First-principles data

1. Zr5O2N5 (space group C2/m, #12), (20-3)-oriented surface: r2SCAN surface energy 1.56 J/m2
2. SrGe(BO3)2 (space group R-3, #148): a photodiode's simulation (drift-diffusion, with HSE06's gap and AMSET on r2SCAN's bands) bandwidth-efficiency product 0.00 GHz, quantum efficiency at 248 nm 0.00 %